Simulation summary

## Ta2W2Mo3 in C2/m, -2.4% biaxial strain in the (001) plane, other dimensions held
DFT (PBEsol) results
density of states within about 0.2 eV of the Fermi level: 0.439 states/eV per atom
energy relative to the unstrained cell: 38.59 meV/atom
mean in-plane stress, positive in tension: -16.72 GPa

## monoclinic ordered Co2Hf0.5Zr0.5Si2 in C2/m, +3% uniaxial strain parallel to [100]
DFT (PBE) results
density of states within about 0.2 eV of the Fermi level: 0.493 states/eV per atom
energy relative to the unstrained cell: 9.646 meV/atom
uniaxial stress, positive in tension: 7.702 GPa

## tetragonal In2NSb in P-4m2
DFT (PBE) results
remark: doubtful
density of states within about 0.2 eV of the Fermi level: 0.421 states/eV per atom

## rhombohedral dititanium nitride in R-3m
DFT (PBE) results
density of states within about 0.2 eV of the Fermi level: 0.795 states/eV per atom
mean Fermi velocity: 3.059 10⁵ m/s

## A15 PbV3
DFT (PBEsol) results
density of states within about 0.2 eV of the Fermi level: 1.522 states/eV per atom

## hexagonal close-packed tungsten
r2SCAN meta-GGA results
density of states within about 0.2 eV of the Fermi level: 0.910 states/eV per atom

## hexagonal ordered Zr2Ga0.5Al0.5C in P-6m2
DFT (PBEsol) results
density of states within about 0.2 eV of the Fermi level: 0.343 states/eV per atom

## trigonal Ti2TaC3 in P-3m1
DFT (PBE) results
density of states within about 0.2 eV of the Fermi level: 0.251 states/eV per atom